DFT results

Zr$_2$N [I4$_1$/amd] was studied in PET-OMat-S (machine-learned potential), where its volume per atom equals 17 A^3/atom.

Within DFT-r2SCAN, Ca3Mg2Al [P4/mmm] is found to have a mean density of states in a window of roughly ±0.4 eV centred on E$_F$ of 0.647 states/eV per atom.

Within DFT-PBEsol, YSc2In2N5 [Cm] (+3% biaxial strain in the (001) plane) (remark: doubtful) is found to have a ⟨ε$_∞$⟩ of 9.742 and an isotropically averaged refractive index n(λ → ∞) of 3.121.

Ca3AuN [Pm-3m] was studied in DFT-PBEsol (remark: without LO-TO splitting), where its top zone-centre optical mode equals 325 cm⁻¹.